Bi₂SnIn₅SbTe in P1, triclinic by optB86b-vdW (remark: doubtful: it includes the strain energy of another functional's geometry) -> energy of mixing from In5SnSb3Te and In5SnBi3Te in the P1 structure 0.576 meV/atom
BiSnIn₅Sb₂Te in P1, triclinic by r²SCANh (remark: doubtful: it includes the strain energy of another functional's geometry) -> energy of mixing from In5SnSb3Te and In5SnBi3Te in the P1 structure 2.381 meV/atom